Calculated properties

Compound	Symmetry	Case	Functional	Directional harmonic mean hole mass ⟨1/m_h*⟩⁻¹ [mₑ]
SrO2	I4/mmm	at 9 GPa	DFT (LDA)	2.206